First-principles data

Calculations on the reaction HfCl4 → HfCl3* + Cl* at a full inhibitor layer of benzenethiol (bound by PhSH → C6H5* + S* + ½ H2; 1.9 per nm²) on bare Ru(0001) (1.57 nm² cell, gas at 10 Pa) with transition-state theory on rev-vdW-DF2//r2SCAN+rVV10 (remark: not checked against measurements; a higher saddle may lie on the way; from a constrained structure, not a true saddle; the inhibitors move aside, over an unknown barrier; with estimated vibrations) yield an activation energy of the reaction from the adsorbed state, from the local Arrhenius slope at 250 °C of 0.55 eV, a log10 of the forward rate constant from the adsorbed state (s⁻¹) at 250 °C of 7.8, a log10 of the reverse rate constant in s⁻¹ at 250 °C of 7.2 and a log10 of the gross forward rate per site in s⁻¹ at 250 °C, not corrected for the reverse reaction of -2.1.
With transition-state theory on r2SCAN+rVV10, we obtain for the reaction [C4H9O3P]H* + RuCp2 → [C4H9O3P]Ru(C5H5)* + CpH (RuCp2 = bis(cyclopentadienyl)ruthenium) at a full inhibitor layer of butylphosphonic acid (bound by BuPO3H2 + OH* → PC4H10O3* + H2O; 3.4 per nm²) on amorphous SiO2 with 4.1 OH per nm² (1.45 nm² cell, gas at 10 Pa) (remark: not checked against measurements; one patch of a glass that a learned potential made; the slab has a lower form; with estimated vibrations) an activation energy of the reaction from the adsorbed state, from the local Arrhenius slope at 250 °C of 2.57 eV, a log10 of the prefactor of the reaction from the adsorbed state in s⁻¹ at 250 °C of 11.6, a log10 of the forward rate constant from the adsorbed state (s⁻¹) at 250 °C of -13.2, a log10 of the reverse rate constant in s⁻¹ at 250 °C of 1.4, an Arrhenius activation energy for product desorption into the gas phase at 250 °C of 1.09 eV and a log10 of the pre-exponential factor for product desorption in s⁻¹ at 250 °C of 17.6.
Calculations on the reaction Hf(NMe2)4 → C8H23HfN4* + H* (by C-H scission; Hf(NMe2)4 = tetrakis(dimethylamido)hafnium) at a full inhibitor layer of ethanol (bound by EtOH → C2H5O* + ½ H2; 6.7 per nm²), less one molecule per cell, on bare W(110) surface (1.48 nm² cell, gas at 10 Pa) with transition-state theory on rev-vdW-DF2//r2SCAN+rVV10 (remark: not checked against measurements; its electronic state is in doubt; the reference layer relaxed to a lower form; with estimated vibrations) yield an activation energy of the reaction from the adsorbed state, from the local Arrhenius slope at 250 °C of 1.26 eV and a log10 of the forward rate constant from the adsorbed state (s⁻¹) at 250 °C of -3.6.
With transition-state theory on optB88-vdW//r2SCAN+rVV10, we obtain for the reaction [C5H7O2]* + Hf(MeCp)2Me(OMe) → Me* + [C5H7O2]Hf(MeCp)2(OMe) (Hf(MeCp)2Me(OMe) = methoxo(methyl)bis(methylcyclopentadienyl)hafnium) at a full inhibitor layer of acetylacetone (enol) (bound by Hacac + NH2* → C5H7O2* + NH3; 3.4 per nm²) on amorphous Si$_{3}$N$_{4}$, surface groups: 4.3 NH$_{2}$/nm² + 4.3 NH/nm² (1.16 nm² cell, gas at 10 Pa) (remark: not checked against measurements; from a constrained structure, not a true saddle; its edge-sharing tetrahedra may be unusually reactive; one patch of a glass that a learned potential made; the slab has a lower form; with estimated vibrations) an activation energy of the reaction from the adsorbed state, from the local Arrhenius slope at 250 °C of 5.91 eV, a log10 of the forward rate constant from the adsorbed state (s⁻¹) at 250 °C of -47.1 and a log10 of the reaction probability at 250 °C of -57.2.
With transition-state theory on optB88-vdW//r2SCAN+rVV10, we obtain for the reaction Hf(NMe2)4 → HfC8H24N4(H)* (in which the surface's O-H bond parts, with what it took from the surface in brackets; Hf(NMe2)4 = tetrakis(dimethylamido)hafnium) at a full inhibitor layer of 1,2,4-triazole (bound by triazole + OH* → C2H2N3* + H2O; 4.2 per nm²) on non-crystalline HfO$_{2}$ with 6.7 surface OH groups per square nanometer (1.19 nm² cell, gas at 10 Pa) (remark: not checked against measurements; one patch of a glass that a learned potential made; with estimated vibrations) an activation energy of the reaction from the adsorbed state, from the local Arrhenius slope at 250 °C of 0.50 eV, a log10 of the forward rate constant from the adsorbed state (s⁻¹) at 250 °C of 8.3, a log10 of the reverse rate constant in s⁻¹ at 250 °C of 4.8 and a log10 of the gross forward rate per site in s⁻¹ at 250 °C, not corrected for the reverse reaction of 3.9.
With transition-state theory on r2SCAN+rVV10, we obtain for the reaction HfI4 → HfI3* + I* at a full inhibitor layer of butanethiol (bound by BuSH → C4H9S* + ½ H2; 6.1 per nm²) on bare Cu(111) surface (1.48 nm² cell, gas at 10 Pa) (remark: not checked against measurements; a higher saddle may lie on the way; an inhibitor lifts off the surface, over an unknown barrier; an unconfirmed saddle; includes a rearrangement of the surface; the inhibitors move aside, over an unknown barrier; with estimated vibrations) an activation energy of the reaction from the adsorbed state, from the local Arrhenius slope at 250 °C of 1.96 eV, a log10 of the prefactor of the reaction from the adsorbed state in s⁻¹ at 250 °C of 12.7, a log10 of the forward rate constant from the adsorbed state (s⁻¹) at 250 °C of -6.2 and a log10 of the reaction probability at 250 °C of -21.4.
With transition-state theory on r2SCAN+rVV10, we obtain for the reaction Ru(EtCp)* + H2 → RuH(EtCp)* + H* (with that H on an atom that held the fragment) on a-TiO$_{2}$ (4.1 OH/nm²) after the reaction O-H* + Ru(EtCp)2 → O-Ru(EtCp)* + EtCpH (1.46 nm² cell, gas at 10 Pa) (remark: not checked against measurements; includes a rearrangement of the surface; one patch of a glass that a learned potential made; the adsorbed molecule has a nearly broken bond) an activation energy of the reaction from the adsorbed state, from the local Arrhenius slope at 250 °C of 0.60 eV, a log10 of the prefactor of the reaction from the adsorbed state in s⁻¹ at 250 °C of 13.0, a log10 of the forward rate constant from the adsorbed state (s⁻¹) at 250 °C of 7.3 and a log10 of the gross forward rate per site in s⁻¹ at 250 °C, not corrected for the reverse reaction of -0.7.
Calculations on the reaction Hf(NMe2)4 → C8H23HfN4* + H* (by C-H scission, on the surface's metal atoms; Hf(NMe2)4 = tetrakis(dimethylamido)hafnium) at a full inhibitor layer of 3-hexyne (bound by hexyne → C6H9* + ½ H2; 2.8 per nm²) on TiN(100) (clean surface) (1.78 nm² cell, gas at 10 Pa) with transition-state theory on optB88-vdW//r2SCAN+rVV10 (remark: not checked against measurements; from a constrained structure, not a true saddle; its electronic state is in doubt; with estimated vibrations) yield an activation energy of the reaction from the adsorbed state, from the local Arrhenius slope at 250 °C of 1.44 eV and a log10 of the forward rate constant from the adsorbed state (s⁻¹) at 250 °C of -6.1.